DFT results

According to ωB97M-V//PBE0-D3(BJ), the gas-phase reaction [GaMe2I]2 → 2 GaMe2I has a Gibbs energy of reaction at 500 K and 1 bar of -3 kJ/mol and a Gibbs energy of reaction at 700 K and 1 bar of -41 kJ/mol.
At the ωB97M-V//PBE0-D3(BJ) level, the gas-phase reaction [AlMe2(OAc)]2 → 2 AlMe2(OAc) (remark: not checked against measurements) shows a Gibbs energy of reaction at 500 K and 1 bar of 34 kJ/mol and a Gibbs energy of reaction at 700 K and 1 bar of -2 kJ/mol.
At the ωB97M-V//PBE0-D3(BJ) level, the gas-phase reaction GaH3(thf) → GaH3 + THF (thf: tetrahydrofuran) (remark: this method missed its lab check) shows a Gibbs energy of reaction at 500 K and 1 bar of 0.0 kJ/mol and a Gibbs energy of reaction at 700 K and 1 bar of -28 kJ/mol.
At the ωB97M-V//PBE0-D3(BJ) level, the gas-phase reaction Ti(iPr)(OMe)3 → Ti(OMe)3 + iPr shows a Gibbs energy of reaction at 500 K and 1 bar of 98 kJ/mol and a Gibbs energy of reaction at 700 K and 1 bar of 57 kJ/mol.